Computed values

We ran r2SCAN meta-GGA on a Zn atom (bonded to 4 O at 1.85 to 2.16 Å) in amorphous InGaZnO4 of low density (5.24 g/cm³) (defect-free, quenched sample 7) (remark: such values missed their lab check; a learned potential made the glass; the sign means little, as η is near 1) and found that its quadrupole coupling C_Q of ⁶⁷Zn is 27.9 MHz and its field-gradient asymmetry η is 0.96.

When tetragonal SnO2 (P42/mnm) with 3.12% of the O atoms replaced by S (1.7×10²¹ cm⁻³) (periodic array of neutral dopants, at the undoped r2SCAN lattice, site symmetry m, no spin-orbit coupling) is calculated with TASK on r2SCAN geometries (remark: not checked against measurements; another form is close in energy, and other methods may prefer it), the number of free carriers per dopant in the host's bands is 0.00.

When the gas-phase reaction SnMe3(NEtMe) → SnHMe3 + MeN=CHMe is calculated with transition-state theory on CCSD(T)//PBE0-D3(BJ) (remark: not checked against measurements), the log10 of the high-pressure rate constant in s⁻¹ (200 °C) is -14.4, the log10 of the high-pressure rate constant in s⁻¹ (300 °C) is -9.5 and the log10 of the high-pressure rate constant in s⁻¹ (400 °C) is -6.1.

When *ZnF2 → *ZnF + *F over Ru(0001) is calculated with harmonic transition-state theory on rev-vdW-DF2 (remark: this method missed its lab check on barriers; no saddle was found on the path), the log10 of the forward rate constant in s⁻¹ (200 °C) is 11.6, the log10 of the forward rate constant in s⁻¹ (300 °C) is 12.1, the log10 of the forward rate constant in s⁻¹ (400 °C) is 12.5, the log10 of the backward rate constant in s⁻¹ (300 °C, per site at unit coverages) is 10.8 and the log10 of the reaction probability per collision from the gas (300 °C) is 0.0.

We ran HSE06 hybrid DFT on titanium substituting for gallium together with added hydrogen near the amorphous HfO2/amorphous InGa3Zn2O8 interface (in the amorphous InGa3Zn2O8, 3.0 Å away from interface 1) (remark: one site in one model) and found that its net spin moment (charge state +2) is 0.00 μB.

We ran a collision-limit estimate on ωB97M-V//PBE0-D3(BJ) with Lindemann falloff on the gas-phase reaction Co(Me-amd)2 → Co(CH3NC(CH3)N)(Me-amd) + CH3 (Me-amd: N,N'-dimethylacetamidinate) (remark: not checked against measurements; a ground state's spin is unsure) and found that its log10 of an upper bound on the rate constant in s⁻¹ (300 °C, in 100 Pa of N2) is -12.6.

When a polycrystalline fluorite CoSi2 interconnect line with a 0.5 nm nonconducting liner (trench depth = 2 × width, 295 K, diffuse wall scattering, grains as long as the line is wide) is calculated with r2SCAN + a Boltzmann-Landauer line model (remark: not checked against measurements; some of the line model's inputs missed their lab checks; the grain boundaries' resistance may not be converged; a grain boundary is taken without spin, though a magnetic state lies lower; the grain boundaries' resistance may depend on the cell), the resistance per length (8 nm wide trench) is 4760 Ω/μm, the resistance per length (10 nm wide trench) is 2400 Ω/μm, the resistance per length (15 nm wide trench) is 729 Ω/μm, the resistance per length (20 nm wide trench) is 326 Ω/μm and the resistance per length (50 nm wide trench) is 30.3 Ω/μm.

When Gd,Si-codoped polar orthorhombic (Pca2_1) HfO2 with Gd on 6.25% and Si on 3.12% of the cation sites and compensating vacancies on 1.56% of the O sites (fully relaxed, one Hf29Gd2SiO63 SQS, uniform switching through the tetragonal P4_2/nmc structure) is calculated with r2SCAN+rVV10 (remark: 4f levels left out), the volume per cation site (at the transition state) is 33.58 Å³ and the calculated band gap (at the transition state) is 4.31 eV.